With PW91, we obtain for MnHgSe2 (space group R3m) a mean atomic volume of 28.0 Å³/atom.
Calculations on ZnO (space group P63mc) with DFT (r2SCAN) yield a computed min. direct gap of 1.167 eV. Experimentally, ZnO (wurtzite, P63mc) has a band gap of 3.37 eV (bulk).